Relaxed structures from a DFT study of these cases:
- Ir in place of one Nb atom 0.7 Å below the Si-terminated NbSi2(10-12) surface
- Ir in place of one Nb atom 1.2 Å below the Si-terminated NbSi2(10-12) surface
- Ir in place of one Nb atom 3.3 Å below the Si-terminated NbSi2(10-12) surface
- Ir in place of one Nb atom 4.1 Å below the Si-terminated NbSi2(10-12) surface

They can include metastable forms, forms that only their symmetry keeps from distorting, and reference structures, such as a clean host or a free molecule. Many lattices were held, and may come from another functional. Learned potentials proposed many of the starting structures, and made any amorphous part.

A slab (1 Ir, 23 Nb and 52 Si atoms), relaxed in rev-vdW-DF2 with the first 24 atoms held:
76
Lattice="9.6135 0 0 0 10.6258 0 0 0 23.9" pbc="T T F"
Si 1.15 6.619 5.537
Si 5.957 6.619 5.537
Si 3.553 10.208 5.5
Si 8.36 10.208 5.5
Si 2.403 2.51 5.987
Si 7.21 2.51 5.987
Si 3.657 5.579 6.362
Si 8.464 5.579 6.362
Nb 1.202 9.098 6.381
Nb 6.008 9.098 6.381
Nb 0 1.47 6.812
Nb 4.807 1.47 6.812
Nb 1.202 4.468 7.243
Nb 6.008 4.468 7.243
Si 3.657 7.987 7.262
Si 8.464 7.987 7.262
Si 2.403 0.43 7.637
Si 7.21 0.43 7.637
Si 3.553 3.358 8.124
Si 8.36 3.358 8.124
Si 1.15 6.947 8.087
Si 5.957 6.947 8.087
Si 0 9.874 8.573
Si 4.807 9.874 8.573
Si 1.25 2.299 8.93
Si 6.063 2.302 8.928
Nb 3.605 5.831 8.981
Nb 8.406 5.832 8.977
Nb 2.389 8.827 9.415
Nb 7.2 8.825 9.421
Nb 3.596 1.194 9.839
Nb 8.404 1.197 9.84
Si 1.239 4.706 9.82
Si 6.066 4.713 9.815
Si 4.809 7.805 10.229
Si 9.6 7.809 10.22
Si 1.127 0.092 10.723
Si 5.947 0.089 10.719
Si 3.559 3.682 10.686
Si 8.366 3.686 10.68
Si 2.357 6.611 11.131
Si 7.185 6.638 11.142
Nb 1.2 2.577 11.554
Nb 6 2.581 11.556
Si 3.642 9.7 11.559
Si 8.448 9.697 11.581
Nb 4.815 5.613 11.911
Nb 9.608 5.6 11.963
Si 3.651 1.466 12.442
Si 8.469 1.491 12.45
Nb 1.18 8.563 12.427
Nb 5.956 8.564 12.489
Si 7.206 4.538 12.788
Si 2.365 4.558 12.75
Si 3.491 7.475 13.183
Si 1.167 0.407 13.326
Si 5.978 0.447 13.284
Si 8.323 7.469 13.297
Si 0.011 3.336 13.829
Si 4.785 3.313 13.781
Nb 3.562 9.912 14.145
Si 6.106 6.443 14.159
Si 1.16 6.491 14.22
Nb 8.382 9.939 14.171
Nb 2.411 2.343 14.54
Nb 7.176 2.381 14.517
Ir 3.633 5.332 14.66
Nb 8.43 5.311 14.945
Si 1.224 9.049 15.092
Si 5.988 9.297 15.161
Si 0.089 1.278 15.347
Si 4.867 1.284 15.339
Si 4.272 7.611 15.503
Si 5.927 4.471 15.643
Si 1.333 4.439 15.658
Si 8.858 7.75 15.689

A slab (1 Ir, 23 Nb and 52 Si atoms), relaxed in rev-vdW-DF2 with the first 24 atoms held:
76
Lattice="9.6135 0 0 0 10.6258 0 0 0 23.9" pbc="T T F"
Si 1.15 6.619 5.537
Si 5.957 6.619 5.537
Si 3.553 10.208 5.5
Si 8.36 10.208 5.5
Si 2.403 2.51 5.987
Si 7.21 2.51 5.987
Si 3.657 5.579 6.362
Si 8.464 5.579 6.362
Nb 1.202 9.098 6.381
Nb 6.008 9.098 6.381
Nb 0 1.47 6.812
Nb 4.807 1.47 6.812
Nb 1.202 4.468 7.243
Nb 6.008 4.468 7.243
Si 3.657 7.987 7.262
Si 8.464 7.987 7.262
Si 2.403 0.43 7.637
Si 7.21 0.43 7.637
Si 3.553 3.358 8.124
Si 8.36 3.358 8.124
Si 1.15 6.947 8.087
Si 5.957 6.947 8.087
Si 0 9.874 8.573
Si 4.807 9.874 8.573
Si 1.252 2.303 8.915
Si 6.061 2.302 8.932
Nb 3.594 5.831 8.975
Nb 8.395 5.836 8.978
Nb 2.393 8.822 9.42
Nb 7.197 8.824 9.42
Nb 3.596 1.193 9.841
Nb 8.413 1.203 9.841
Si 1.233 4.717 9.815
Si 6.047 4.717 9.825
Si 4.803 7.798 10.221
Si 9.605 7.802 10.221
Si 1.144 0.092 10.717
Si 5.946 0.093 10.737
Si 3.548 3.681 10.692
Si 8.347 3.692 10.683
Si 2.386 6.617 11.15
Si 7.188 6.614 11.158
Nb 1.164 2.589 11.492
Nb 5.989 2.59 11.563
Si 3.655 9.664 11.575
Si 8.466 9.687 11.573
Nb 0.009 5.592 11.967
Nb 4.812 5.592 11.973
Si 3.714 1.439 12.438
Si 8.459 1.478 12.445
Nb 1.185 8.562 12.411
Nb 5.994 8.569 12.417
Si 2.398 4.557 12.781
Si 7.2 4.551 12.812
Si 1.175 0.397 13.279
Si 3.533 7.449 13.288
Si 8.345 7.464 13.276
Si 5.991 0.391 13.371
Si 9.602 3.366 13.715
Si 4.803 3.37 13.762
Nb 3.586 9.931 14.166
Nb 8.427 9.945 14.164
Ir 2.344 2.35 14.258
Si 1.198 6.458 14.279
Si 6.012 6.478 14.308
Nb 7.203 2.34 14.536
Nb 8.458 5.274 14.937
Nb 3.615 5.297 14.954
Si 1.238 8.976 15.046
Si 6.056 8.971 15.056
Si 4.741 1.338 15.318
Si 0.129 1.408 15.282
Si 1.264 4.353 15.693
Si 5.991 4.404 15.718
Si 3.995 7.735 15.669
Si 8.781 7.71 15.666

A slab (1 Ir, 23 Nb and 52 Si atoms), relaxed in rev-vdW-DF2 with the first 24 atoms held:
76
Lattice="9.6135 0 0 0 10.6258 0 0 0 23.9" pbc="T T F"
Si 1.15 6.619 5.537
Si 5.957 6.619 5.537
Si 3.553 10.208 5.5
Si 8.36 10.208 5.5
Si 2.403 2.51 5.987
Si 7.21 2.51 5.987
Si 3.657 5.579 6.362
Si 8.464 5.579 6.362
Nb 1.202 9.098 6.381
Nb 6.008 9.098 6.381
Nb 0 1.47 6.812
Nb 4.807 1.47 6.812
Nb 1.202 4.468 7.243
Nb 6.008 4.468 7.243
Si 3.657 7.987 7.262
Si 8.464 7.987 7.262
Si 2.403 0.43 7.637
Si 7.21 0.43 7.637
Si 3.553 3.358 8.124
Si 8.36 3.358 8.124
Si 1.15 6.947 8.087
Si 5.957 6.947 8.087
Si 0 9.874 8.573
Si 4.807 9.874 8.573
Si 1.252 2.31 8.928
Si 6.061 2.302 8.932
Nb 3.577 5.834 8.988
Nb 8.401 5.828 8.979
Nb 2.386 8.837 9.374
Nb 7.207 8.814 9.426
Nb 3.596 1.194 9.837
Nb 8.406 1.191 9.845
Si 1.231 4.703 9.826
Si 6.041 4.709 9.831
Si 0.003 7.808 10.187
Si 4.778 7.804 10.211
Si 1.159 0.108 10.692
Si 5.944 0.101 10.718
Si 3.545 3.691 10.689
Si 8.353 3.69 10.696
Si 2.333 6.618 11.17
Si 7.19 6.605 11.154
Si 3.676 9.708 11.535
Si 8.427 9.69 11.549
Nb 1.199 2.561 11.564
Nb 6.003 2.581 11.551
Nb 4.767 5.625 11.969
Nb 9.605 5.58 11.993
Ir 1.181 8.653 12.228
Si 3.662 1.485 12.433
Si 8.475 1.457 12.444
Nb 5.975 8.56 12.398
Si 7.177 4.535 12.81
Si 2.385 4.552 12.795
Si 6.002 0.376 13.336
Si 8.236 7.398 13.316
Si 3.519 7.461 13.286
Si 1.171 0.357 13.379
Si 4.8 3.32 13.805
Si 9.604 3.339 13.785
Nb 3.584 9.905 14.136
Nb 8.415 9.886 14.117
Si 5.965 6.491 14.321
Si 1.158 6.363 14.403
Nb 2.397 2.332 14.517
Nb 7.211 2.317 14.517
Si 1.243 8.826 14.784
Nb 3.583 5.292 14.93
Nb 8.399 5.284 14.955
Si 6.001 8.937 15.047
Si 4.852 1.281 15.296
Si 0.033 1.375 15.307
Si 1.151 4.308 15.747
Si 5.968 4.389 15.681
Si 3.904 7.742 15.694
Si 8.774 7.74 15.672

A slab (1 Ir, 23 Nb and 52 Si atoms), relaxed in rev-vdW-DF2 with the first 24 atoms held:
76
Lattice="9.6135 0 0 0 10.6258 0 0 0 23.9" pbc="T T F"
Si 1.15 6.619 5.537
Si 5.957 6.619 5.537
Si 3.553 10.208 5.5
Si 8.36 10.208 5.5
Si 2.403 2.51 5.987
Si 7.21 2.51 5.987
Si 3.657 5.579 6.362
Si 8.464 5.579 6.362
Nb 1.202 9.098 6.381
Nb 6.008 9.098 6.381
Nb 0 1.47 6.812
Nb 4.807 1.47 6.812
Nb 1.202 4.468 7.243
Nb 6.008 4.468 7.243
Si 3.657 7.987 7.262
Si 8.464 7.987 7.262
Si 2.403 0.43 7.637
Si 7.21 0.43 7.637
Si 3.553 3.358 8.124
Si 8.36 3.358 8.124
Si 1.15 6.947 8.087
Si 5.957 6.947 8.087
Si 0 9.874 8.573
Si 4.807 9.874 8.573
Si 1.285 2.305 8.91
Si 6.058 2.299 8.925
Nb 3.59 5.825 8.98
Nb 8.401 5.831 8.977
Nb 2.384 8.836 9.41
Nb 7.197 8.832 9.41
Nb 3.606 1.211 9.827
Nb 8.402 1.205 9.838
Si 6.049 4.722 9.818
Si 1.23 4.762 9.812
Si 4.791 7.808 10.204
Si 9.6 7.813 10.206
Si 1.134 0.145 10.75
Si 5.955 0.106 10.709
Si 3.576 3.674 10.672
Si 8.335 3.715 10.669
Si 2.385 6.628 11.14
Si 7.183 6.629 11.144
Ir 1.171 2.65 11.494
Nb 6.02 2.591 11.547
Si 3.65 9.695 11.547
Si 8.464 9.693 11.55
Nb 0.005 5.634 11.952
Nb 4.785 5.584 11.96
Si 8.445 1.467 12.412
Nb 1.181 8.596 12.383
Nb 5.985 8.573 12.39
Si 3.76 1.437 12.463
Si 2.365 4.568 12.756
Si 7.206 4.574 12.777
Si 3.529 7.463 13.253
Si 8.326 7.464 13.265
Si 6.004 0.39 13.351
Si 1.209 0.31 13.465
Si 0.024 3.344 13.735
Si 4.816 3.357 13.766
Nb 3.609 9.921 14.132
Nb 8.406 9.933 14.118
Si 1.193 6.491 14.279
Si 5.993 6.487 14.28
Nb 2.416 2.346 14.483
Nb 7.244 2.373 14.469
Nb 3.606 5.299 14.911
Nb 8.429 5.307 14.909
Si 6.029 8.945 15.024
Si 1.244 8.912 15.055
Si 0.037 1.402 15.287
Si 4.857 1.382 15.303
Si 1.174 4.377 15.632
Si 3.895 7.729 15.649
Si 6.001 4.406 15.669
Si 8.725 7.745 15.66
